Calculated properties

Calculations on the (010) CoPSe surface (Pca21, orthorhombic) (11.1-Å-thick slab) with r²SCAN+rVV10 yield an electron affinity of 4.69 eV.

With HSE06 hybrid DFT, we obtain for the (11-20) SrCuBi surface (P-6m2, hexagonal) (4.5-Å-thick slab) an electron affinity of 2.74 eV.

With DFT (PBEsol), we obtain for the (11-20) SrSn2As2 surface (R-3m, rhombohedral) (8.4-Å-thick slab) an electron affinity of 3.64 eV.

With DFT (PBEsol), we obtain for the (010) surface of K2HgCl4 (C2/m) (10.4 Å film) an electron affinity of 4.29 eV.

With DFT-LDA, we obtain for the (100) Ga2AlAs3 surface (C2, monoclinic) (6.0-Å-thick slab) an electron affinity of 5.09 eV.

Calculations on the (100) Be2HgZn3S6 surface (C2, monoclinic) (16.7-Å-thick slab) with HSE06 hybrid DFT yield an electron affinity of 3.39 eV.

With DFT (PBEsol), we obtain for Pt substituting for Ni in a sheet of Sn2NiF6 (1 in 4) an electron affinity of 4.90 eV.

Calculations on the (110) Al2NP surface (Pmc21, orthorhombic) (15.1-Å-thick slab) with HLE17 yield an electron affinity of 4.40 eV.

Calculations on the (010) NaCdAs surface (Pnma, orthorhombic) (8.9-Å-thick slab) with HISS yield an electron affinity of 3.40 eV.

Calculations on the (010) imiterite Ag2HgS2 surface (11.8-Å-thick slab) with HSEsol yield an electron affinity of 4.44 eV.

Calculations on a thin (100)-oriented layer of ScIn4N5 (approximately 7 Å thick, {310} in cubic notation, with yttrium replacing the outermost indium) with HSE12s yield an electron affinity of 2.61 eV.

Calculations on the (100) SrTe2 surface (I4/mcm, tetragonal) (6.9-Å-thick slab) with N12-SX yield an electron affinity of 3.40 eV.